{"compound": "Si28B6P4O75 model of BPSG with three B and two P for every 14 Si", "system": "reaction P=O + NH3 → P(NH2)-OH of one molecule with one P=O bond, at one 1.45 Å bond picked for a low transition state, with the attacked P bonded to O at 1.45, O at 1.56, O at 1.57 and O at 1.58 Å, and the double bond's O to P at 1.45 Å, the 1st of 2 such, in the product", "method": "r²SCAN+rVV10", "remark": "the glass is a bond-switching model", "distance from the attacked P to the double bond's O [Å]": 1.59, "d(P–N) between the attacked atom and the N from the molecule [Å]": 1.72, "internuclear distance r from the transferred H to the N of the attacking molecule [Å]": 2.12, "distance from the double bond's O to the transferred H [Å]": 0.98}
{"compound": "phosphosilicate glass with one P to eight Si (modelled as Si32P4O74)", "system": "reaction P=O + HF → P(F)-OH of one molecule with one P=O bond, at one 1.46 Å bond picked as typical, with the attacked P bonded to 4 O, and the double bond's O to 1 P, with the molecule beside it, before it reacts", "method": "r²SCAN+rVV10", "remark": "the glass is a bond-switching model", "distance from the attacked P to the double bond's O [Å]": 1.47, "d(P–F) between the attacked atom and the F from the molecule [Å]": 3.18, "internuclear distance r from the transferred H to the F of the attacking molecule [Å]": 0.97, "distance from the double bond's O to the transferred H [Å]": 1.57}